DFT results

r²SCAN+rVV10//rev-vdW-DF2 gives MoOF4 on the (110) surface of molybdenum precovered with 10.7 hydrogen atoms per nm² (1.12 nm² cell) (remark: the same calculation in rev-vdW-DF2 missed its lab check on clean surfaces; it may split as it lands) a change in adsorbate binding energy from the clean surface (positive = weakened, negative = strengthened) of 0.71 eV. rev-vdW-DF2 predicts that Ru(CO)4 on the (0001) surface of ruthenium precovered with 9.8 hydrogen atoms per nm² (1.02 nm² cell) (remark: this method missed its lab check on clean surfaces; it may split as it lands; an adsorbed state may be short-lived) has a change in adsorbate binding energy from the clean surface (positive = weakened, negative = strengthened) of 0.75 eV. rev-vdW-DF2 predicts that O2 adsorbed on Rh(111) with a precoverage of 6.0 CO nm⁻² (1.01 nm² cell) (remark: this method missed its lab check on clean surfaces; an adsorbed state may be short-lived) has a change in adsorbate binding energy from the clean surface (positive = weakened, negative = strengthened) of 0.22 eV. optB88-vdW//rev-vdW-DF2 gives HCO adsorbed on Ir(111) precovered with 1.9 (MeCp) per nm² (1.61 nm² cell) (remark: the same calculation in rev-vdW-DF2 missed its lab check on clean surfaces; the clean surface's cell may differ in width) a change in adsorbate binding energy from the clean surface (positive = weakened, negative = strengthened) of 0.06 eV. RPBE//rev-vdW-DF2 predicts that Al(C2H5)3 on Al-terminated RuAl(100) with a preadsorbed C2H5 density of 4.7 × 10¹⁴ cm⁻² (1.07 nm² cell) (remark: the same calculation in rev-vdW-DF2 missed its lab check on clean surfaces; it binds differently on the clean surface) has a change in adsorbate binding energy from the clean surface (positive = weakened, negative = strengthened) of 0.82 eV. optB88-vdW//rev-vdW-DF2 gives Cu(acac) adsorbed on Al-terminated θ-CuAl2(001) precovered with 10.9 O per nm² (1.83 nm² cell, acac: acetylacetonate) (remark: the same calculation in rev-vdW-DF2 missed its lab check on clean surfaces; the surface itself rearranges; a bond is so stretched that an adsorbate may be little more than its pieces; the layer rearranges into a higher form than its reference, and a lower one may exist; an adsorbed state may be short-lived; the layer has a lower arrangement that the search missed; the clean surface's cell may differ in width) a change in adsorbate binding energy from the clean surface (positive = weakened, negative = strengthened) of -0.13 eV.